First-principles data

cubic Laves phase Cr2Ta, Au-for-Ta substitution (Au_Ta), 1 in 8 by MN15-L -> density of electronic states g(E) within roughly 0.4 eV on either side of the Fermi level 0.817 states/eV per atom